Computed values

With TASK on r2SCAN geometries, we obtain for Cl-doped GaN (P63mc, 1.39% of N sites substituted, 6.1×10²⁰ cm⁻³) (regularly spaced neutral dopants, constrained to the pristine r2SCAN cell, no SO coupling) (remark: not checked against measurements) a free-electron density normalized to the dopant density (n/N<sub>dop</sub>) of 2. With LAK on r2SCAN geometries, we obtain for ZnTe (space group F-43m) doped with Cl to 1.1×10²¹ cm⁻³ (6.25% substitution of Te) (ordered doping with neutral centers, lattice parameters constrained to undoped r2SCAN+rVV10 values, excluding spin-orbit coupling) (remark: not checked against measurements) a free-electron density normalized to the dopant density (n/N<sub>dop</sub>) of 1. Calculations on the F-43m BP host with tellurium incorporated at 1.56% of the phosphorus lattice positions (6.7×10²⁰ cm⁻³) (regularly spaced neutral dopants, constrained to the pristine r2SCAN cell, no SO coupling) with LAK on r2SCAN geometries (remark: not checked against measurements) yield a free-electron density normalized to the dopant density (n/N<sub>dop</sub>) of 1. With TASK on r2SCAN geometries, we obtain for Br_Se-doped wurtzite CdSe (P63mc, 2.78% of Se sites, 4.9×10²⁰ cm⁻³) (ordered doping with neutral centers, lattice parameters constrained to undoped r2SCAN+rVV10 values, excluding spin-orbit coupling) (remark: not checked against measurements) a free-electron density normalized to the dopant density (n/N<sub>dop</sub>) of 1. Calculations on the F-43m ZnSe host with aluminum incorporated at 1.56% of the zinc lattice positions (3.4×10²⁰ cm⁻³) (regularly spaced neutral dopants, constrained to the pristine r2SCAN cell, no SO coupling) with r²SCAN (remark: not checked against measurements) yield a free-electron density normalized to the dopant density (n/N<sub>dop</sub>) of 1. With TASK on r2SCAN geometries, we obtain for O-site-doped In<sub>2</sub>O<sub>3</sub> (Ia-3) with [F]/([F] + [O]) = 1.04% (4.8×10²⁰ cm⁻³) (regularly spaced neutral dopants, constrained to the pristine r2SCAN cell, no SO coupling) (remark: not checked against measurements) a free-electron density normalized to the dopant density (n/N<sub>dop</sub>) of 1. Calculations on the F-43m ZnTe host with bromine incorporated at 3.12% of the tellurium lattice positions (5.6×10²⁰ cm⁻³) (ordered doping with neutral centers, lattice parameters constrained to undoped r2SCAN+rVV10 values, excluding spin-orbit coupling) with LAK on r2SCAN geometries (remark: not checked against measurements) yield a free-electron density normalized to the dopant density (n/N<sub>dop</sub>) of 1. With r²SCAN, we obtain for InSb (F-43m) with Sn on 1.56% of the In sites (2.3×10²⁰ cm⁻³) (periodic array of neutral dopants, at the undoped r2SCAN+rVV10 lattice, no spin-orbit coupling) (remark: not checked against measurements) a free-electron density normalized to the dopant density (n/N<sub>dop</sub>) of 1. With r²SCAN, we obtain for α-Ga<sub>2</sub>O<sub>3</sub> (R-3c) with 1.56 % of the Ga atoms substituted by Zr, i.e. 6.5×10²⁰ Zr per cm³ (regularly spaced neutral dopants, constrained to the pristine r2SCAN cell, no SO coupling) (remark: not checked against measurements) a free-electron density normalized to the dopant density (n/N<sub>dop</sub>) of 1. With LAK on r2SCAN geometries, we obtain for the F-43m AlP host with germanium incorporated at 3.12% of the aluminum lattice positions (7.6×10²⁰ cm⁻³) (regularly spaced neutral dopants, constrained to the pristine r2SCAN cell, no SO coupling) (remark: not checked against measurements; one dopant per cell can't show mixed charge states; dopant states pin the Fermi level, so the carrier count is an estimate) a free-electron density normalized to the dopant density (n/N<sub>dop</sub>) of 0.24. Calculations on substitutionally Al-doped w-CdS (P6_3mc), Al on 6.25% of the Cd sites, 1.2×10²¹ cm⁻³ (ordered doping with neutral centers, lattice parameters constrained to undoped r2SCAN+rVV10 values, excluding spin-orbit coupling) with TASK on r2SCAN geometries (remark: not checked against measurements) yield a free-electron density normalized to the dopant density (n/N<sub>dop</sub>) of 1. Calculations on MgZnO2 (Pmc21) with Ta on 6.25% of the Mg sites (1.3×10²¹ cm⁻³) (ordered alloy, periodic array of neutral dopants, at the undoped r2SCAN lattice, site symmetry 1, no spin-orbit coupling) with TASK on r2SCAN geometries (remark: not checked against measurements; another form is close in energy, and other methods may prefer it; one dopant per cell can't show mixed charge states) yield a free-electron density normalized to the dopant density (n/N<sub>dop</sub>) of 1. Calculations on H-substituted cubic SrTiO<sub>3</sub> (Pm-3m) ([H] = 6.2×10²⁰ cm⁻³, 1.23% of O sites) (regularly spaced neutral dopants, constrained to the pristine r2SCAN cell, no SO coupling) with TASK on r2SCAN geometries (remark: not checked against measurements) yield a free-electron density normalized to the dopant density (n/N<sub>dop</sub>) of 1. Calculations on bromine-doped In<sub>2</sub>O<sub>3</sub> (Ia-3) with [Br_O] = 1.9×10²¹ cm⁻³ (4.17% of that sublattice) (regularly spaced neutral dopants, constrained to the pristine r2SCAN cell, no SO coupling) with TASK on r2SCAN geometries (remark: not checked against measurements) yield a free-electron density normalized to the dopant density (n/N<sub>dop</sub>) of 1.